Simulation summary

PET-OMat-S (machine-learned potential) predicts that orthorhombic Pd$_6$MnCoPt$_2$Ni$_{14}$ (Fmm2) has a shear modulus (Hill average) of 79.20 GPa, a Young's modulus (Hill average) of 204.0 GPa, a highest zone-centre vibration of the computed cell of 271.6 cm⁻¹, an energy of mixing from Pd3CoPtNi7 and Pd3MnPtNi7 in the Pmm2 structure of 0.306 meV/atom, a Poisson's ratio (Hill average) of 0.288 and a longitudinal speed of sound in a polycrystal of 4.949 km/s.
r²SCAN gives the point defect Cl$_{\mathrm{Te}}$ (next to 3 Be and 1 Zn) in trigonal Be$_3$HgZn$_2$Te$_6$ (P3m1) (1 out of 18) a theoretical widest gap near the Fermi level of 0.888 eV and a theoretical gap between filled and empty levels of 0.000 eV.
LAK gives orthorhombic Sc$_4$BiTe$_3$ (Cmmm) a density of states within about 0.4 eV of the Fermi level of 0.681 states/eV per atom.
BEEF-vdW gives tetragonal PdNiCu$_4$ (101) (P4/mmm) (slab thickness = 10.2 Å) a work function of 4.83 eV.
HSE06 gives the point defect Fe$_{\mathrm{Ga}}$ (site 8 of 8) in triclinic ordered GaAs$_{0.75}$Sb$_{0.25}$ (P1) (1 out of 16) (remark: doubtful: the cell isn't fully relaxed) a theoretical widest gap near the Fermi level of 0.288 eV, a theoretical gap between filled and empty levels of 0.000 eV, a net spin moment of the cell of 3.5 μB and a largest spin moment on one atom of 3.501 μB. In experiments on GaAs0.75Sb0.25 (alloy, F-43m), the band gap is 1.08 eV (film, 300 K, photoemission).
r²SCAN gives the neutral point defect V$_{\mathrm{Li}}$ in tetragonal FrLiWO$_4$ (I$\bar{4}$) (28-atom simulation cell) a net spin moment of the cell of 1 μB and a largest spin moment on one atom of 0.088 μB.
r²SCAN predicts that tetragonal VNi (001) (P4/nmm) (slab thickness = 10.8 Å) has a work function of 3.77 eV.
PBEsol predicts that tetragonal KScTe$_4$ (P4/nbm) has a formation energy of -0.84 eV/atom.